2H-phase MoTe2 (P63/mmc) with 2.08% Sb-for-Te substitution (dopant concentration 5.4×10²⁰ cm⁻³), bulk layered crystal, periodic array of neutral dopants, at the undoped r2SCAN+rVV10 lattice, no spin-orbit coupling by r2SCAN on r2SCAN+rVV10 geometries (remark: the same calculation in HSE06 missed its lab check; the mass is rough, as the band is strongly mixed; the sampled k-points may miss some valleys) → optical effective mass of holes m*_opt 1.17 mₑ, Drude plasma frequency 0.797 eV
C-doped AlP (F-43m, 6.25% of P sites substituted, 1.5×10²¹ cm⁻³), periodic array of neutral dopants, at the undoped r2SCAN lattice, no spin-orbit coupling by LAK on r2SCAN geometries (remark: the same calculation in HSE06 missed its lab check) → optical effective mass of holes m*_opt 0.706 mₑ, Drude plasma frequency 1.72 eV
Si3Ge (P-4m2) containing 1.5×10²¹ Tl atoms/cm³ in place of 4.17% of the Si atoms, ordered alloy, periodic array of neutral dopants, site beside 2 Si and 2 Ge, at the undoped r2SCAN lattice, site symmetry mm2, no spin-orbit coupling by HSE06 on r2SCAN geometries (remark: this method missed its lab check; another form is close in energy, and other methods may prefer it; the band is ill-defined at some k-points; the mass is rough, as the band is strongly mixed) → optical effective mass of holes m*_opt 0.381 mₑ, Drude plasma frequency 2.34 eV
BP (F-43m) at a substitutional Be doping level of 6.7×10²⁰ cm⁻³ (B-site dopant fraction x = 1.56%), periodic array of neutral dopants, at the undoped r2SCAN lattice, no spin-orbit coupling by HSE06 on r2SCAN geometries (remark: this method missed its lab check) → optical effective mass of holes m*_opt 0.409 mₑ, Drude plasma frequency 1.50 eV
AlSb (F-43m) with C on 6.25% of the Sb sites (1.1×10²¹ cm⁻³), periodic array of neutral dopants, at the undoped r2SCAN+rVV10 lattice, no spin-orbit coupling by TASK on r2SCAN geometries (remark: the same calculation in HSE06 missed its lab check) → optical effective mass of holes m*_opt 0.439 mₑ, Drude plasma frequency 1.83 eV
SiGe (F-43m) at a substitutional Be doping level of 7.3×10²⁰ cm⁻³ (Ge-site dopant fraction x = 3.12%), ordered alloy, periodic array of neutral dopants, at the undoped r2SCAN lattice, no spin-orbit coupling by TASK on r2SCAN geometries (remark: the same calculation in HSE06 missed its lab check) → optical effective mass of holes m*_opt 0.326 mₑ, Drude plasma frequency 2.49 eV
Cd-doped GaAlAs2 (P-4m2, 6.25% of Al sites substituted, 6.8×10²⁰ cm⁻³), ordered alloy, periodic array of neutral dopants, at the undoped r2SCAN lattice, no spin-orbit coupling by TASK on r2SCAN geometries (remark: the same calculation in HSE06 missed its lab check) → optical effective mass of holes m*_opt 0.511 mₑ, Drude plasma frequency 1.36 eV
InAlP2 (P-4m2) with Zn on 12.5% of the In sites (1.4×10²¹ cm⁻³), ordered alloy, periodic array of neutral dopants, at the undoped r2SCAN lattice, no spin-orbit coupling by HSE06 on r2SCAN geometries (remark: this method missed its lab check) → optical effective mass of holes m*_opt 0.657 mₑ, Drude plasma frequency 1.69 eV
2H-MoS2 (P63/mmc) with Nb on 3.12% of the Mo sites (5.8×10²⁰ cm⁻³), bulk layered crystal, periodic array of neutral dopants, at the undoped r2SCAN+rVV10 lattice, no spin-orbit coupling by HSE06 on r2SCAN+rVV10 geometries (remark: this method missed its lab check) → optical effective mass of holes m*_opt 0.773 mₑ, Drude plasma frequency 1.01 eV
2H-WSe2 (P63/mmc) with P on 1% of the Se sites (3.2×10²⁰ cm⁻³), bulk layered crystal, periodic array of neutral dopants, at the undoped r2SCAN+rVV10 lattice, no spin-orbit coupling by r2SCAN on r2SCAN+rVV10 geometries (remark: the same calculation in HSE06 missed its lab check; the mass is rough, as the band is strongly mixed; the sampled k-points may miss some valleys) → optical effective mass of holes m*_opt 0.960 mₑ, Drude plasma frequency 0.681 eV
In-doped Si3Ge (P-4m2, 3.12% of Ge sites substituted, 3.8×10²⁰ cm⁻³), ordered alloy, periodic array of neutral dopants, at the undoped r2SCAN lattice, no spin-orbit coupling by LAK on r2SCAN geometries (remark: the same calculation in HSE06 missed its lab check) → optical effective mass of holes m*_opt 0.376 mₑ, Drude plasma frequency 1.18 eV